{"compound": "amorphous 2:1:3 indium-gallium-zinc oxide", "system": "O atom (bonded to 3 In and 1 Zn; 2.86 Å from the defect) at an O vacancy holding two H (charge +2; as one H on metal and a hydroxyl; the missing O was bonded to 1 In and 2 Zn; nearest metals Zn at 1.9 Å, In at 2.2 Å, Zn at 2.4 Å, In at 3.1 Å and Zn at 3.6 Å)", "method": "HSE06 on r2SCAN geometries", "remark": "such values missed their lab check; a learned potential made the glass", "quadrupole coupling C_Q of ¹⁷O [MHz]": 3.71}
{"compound": "amorphous ternary oxide containing indium and zinc in a mole ratio of 1 to 2", "system": "O atom (bonded to 1 In and 3 Zn at 1.91 to 2.09 Å), defect-free, melt-quenched sample 1", "method": "LAK on r2SCAN geometries", "remark": "such values missed their lab check; a learned potential made the glass", "quadrupole coupling C_Q of ¹⁷O [MHz]": 1.84}
{"compound": "a-InGaZnO4 (cooling rate 3 K/ps)", "system": "O atom (bonded to 1 In and 3 Ga; 3.70 Å from the defect) at interstitial H (charge -1; as H on metal; nearest metals Ga at 1.7 Å, Zn at 1.8 Å, Ga at 2.5 Å, In at 2.9 Å and In at 3.2 Å)", "method": "LAK on r2SCAN geometries", "remark": "such values missed their lab check; a learned potential made the glass; usually not the lowest form at this charge", "quadrupole coupling C_Q of ¹⁷O [MHz]": 2.35}
{"compound": "amorphous 2:2:1 indium-gallium-zinc oxide", "system": "O atom (bonded to 4 In; to 3 In without the defect; 2.91 Å from the defect) at interstitial H (charge -1; as H on metal; nearest metals In at 1.9 Å, In at 1.9 Å, Zn at 3.0 Å, Ga at 3.3 Å and In at 3.4 Å)", "method": "LAK on r2SCAN geometries", "remark": "such values missed their lab check; a learned potential made the glass; usually not the lowest form at this charge", "quadrupole coupling C_Q of ¹⁷O [MHz]": 3.64}
{"compound": "amorphous 4:1:1 indium-gallium-zinc oxide", "system": "O atom (neighbours Ga at 1.82 Å (which has 4 O), Zn at 2.07 Å (5 O), In at 2.10 Å (6 O); 2.65 Å from the defect) at interstitial H (charge -1; as H on metal; nearest metals In at 1.7 Å, In at 2.1 Å, In at 3.1 Å, Ga at 3.2 Å and Ga at 3.4 Å)", "method": "LAK on r2SCAN geometries", "remark": "such values missed their lab check; a learned potential made the glass; usually not the lowest form at this charge", "quadrupole coupling C_Q of ¹⁷O [MHz]": 5.89, "field-gradient asymmetry η": 0.18}
{"compound": "amorphous In-Zn oxide (In:Zn = 1:3)", "system": "O atom (bonded to 4 Zn; 2.38 Å from the defect) at interstitial H (charge +1; as a hydroxyl; nearest metals Zn at 2.2 Å, Zn at 2.3 Å, In at 2.7 Å, In at 2.8 Å and Zn at 2.9 Å)", "method": "LAK on r2SCAN geometries", "remark": "such values missed their lab check; a learned potential made the glass", "quadrupole coupling C_Q of ¹⁷O [MHz]": 1.94}
{"compound": "amorphous 1:1:2 indium-gallium-zinc oxide", "system": "O atom (bonded to 2 Ga and 1 Zn; 3.51 Å from the defect) at interstitial H (charge -1; as H on metal; nearest metals Zn at 1.8 Å, In at 1.9 Å, Zn at 2.9 Å, Ga at 3.0 Å and Zn at 3.2 Å)", "method": "HSE06 on r2SCAN geometries", "remark": "such values missed their lab check; a learned potential made the glass; usually not the lowest form at this charge", "quadrupole coupling C_Q of ¹⁷O [MHz]": 4.12}
{"compound": "amorphous ternary oxide containing indium and zinc in a mole ratio of 1 to 5", "system": "O atom (bonded to 1 In and 3 Zn at 1.91 to 2.16 Å), defect-free, melt-quenched sample 1", "method": "r2SCAN with semicore states", "remark": "such values missed their lab check; a learned potential made the glass", "quadrupole coupling C_Q of ¹⁷O [MHz]": 2.49}
{"compound": "amorphous 4:2:3 indium-gallium-zinc oxide", "system": "O atom (bonded to 2 In and 1 Ga; 3.55 Å from the defect) at an O vacancy (charge +2; the missing O was bonded to 1 In, 1 Ga and 2 Zn; nearest metals Zn at 2.3 Å, Zn at 2.3 Å, Ga at 2.9 Å, Ga at 3.2 Å and In at 3.7 Å)", "method": "LAK on r2SCAN geometries", "remark": "such values missed their lab check; a learned potential made the glass; includes a lasting rearrangement of the glass", "quadrupole coupling C_Q of ¹⁷O [MHz]": 5.48}
{"compound": "amorphous In-Ga-Zn oxide (In:Ga:Zn = 3:1:1)", "system": "O atom (bonded to 1 In, 1 Ga and 1 Zn at 1.84 to 2.20 Å), defect-free, quenched sample 3", "method": "HSE06 on r2SCAN geometries", "remark": "such values missed their lab check; a learned potential made the glass", "quadrupole coupling C_Q of ¹⁷O [MHz]": -3.28}
{"compound": "amorphous 2:1:1 indium-gallium-zinc oxide", "system": "O atom (bonded to 1 In and 2 Ga; 2.84 Å from the defect) at interstitial H (charge -1; as a hydroxyl; nearest metals Ga at 2.4 Å, In at 2.7 Å, In at 2.7 Å, In at 2.8 Å and In at 2.8 Å)", "method": "LAK on r2SCAN geometries", "remark": "such values missed their lab check; a learned potential made the glass; metals trap two of the electrons, and in HSE06 such forms are almost never as stable as charge +1", "quadrupole coupling C_Q of ¹⁷O [MHz]": 3.14}
{"compound": "amorphous In-Ga-Zn oxide (In:Ga:Zn = 10:1:1)", "system": "O atom (bonded to 4 In; 3.95 Å from the defect) at interstitial H (charge +1; as a hydroxyl; nearest metals Zn at 2.4 Å, In at 2.6 Å, Ga at 2.6 Å, In at 2.7 Å and In at 2.8 Å)", "method": "LAK on r2SCAN geometries", "remark": "such values missed their lab check; a learned potential made the glass", "quadrupole coupling C_Q of ¹⁷O [MHz]": 2.64}